First-principles data

| crystal | case | functional | remark | result |
|---|---|---|---|---|
| polar o-phase (Pca21) ZrO2 (001) film with 4 layers of metal ions and vacuum on both sides | polar along c, 2 O removed from each face per 27 Å² cell and 2 F added per O removed, polarity labels refer to the as-cut slab | one-shot HSE06 on r2SCAN+rVV10 orbitals and geometries | not checked against measurements; the film left that phase as it relaxed, and what it became depends on the search | surface excess energy per unit area, averaged over the top and bottom surfaces and referenced to the crystal and free HF and H2O at 0 K -1.502 J/m²; energy with respect to the bulk monoclinic (P21/c) phase and isolated HF and H2O molecules at 0 K -563.4 meV per cation |
| free-standing Hf0.5Zr0.5O2 slab (parent phase: tetragonal P42/nmc, orientation: (100), cation layers: 7) | Miller indices referred to a 3.6 × 3.6 × 5.2 Å cell, alternating Hf and Zr planes, clean surface | one-shot HSE06 on r2SCAN+rVV10 orbitals and geometries | not checked against measurements; the film left that phase as it relaxed, and what it became depends on the search | surface excess energy per unit area relative to the parent crystal, averaged over both sides 1.412 J/m²; excess energy over the monoclinic bulk crystal (space group P21/c) 592.6 meV per cation |